Computed values

1. F-terminated α-quartz SiO2(0001) (9.7 F/nm²), etch step (*O)SiF3 + ClF3(g) → *OClF2 + SiF4(g) (ClF3 breaking the last Si-O back bond; once the site has reacted with 1 HF), 1.44 nm² cell: RPBE//r2SCAN+rVV10 (remark: not checked against measurements; a better way to the gas may need less) desorption energy of the gaseous product -0.60 eV
2. β-Si3N4(0001), surface coverage 6.0 NH2 nm⁻² and 6.0 NH nm⁻², reaction N-H* + Sb(NMe2)3 → N-Sb(NMe2)2* + HNMe2 (first ligand exchange), 1.50 nm² cell: r2SCAN+rVV10 (remark: not checked against measurements; includes a rearrangement after desorption) desorption energy of the gaseous product -0.36 eV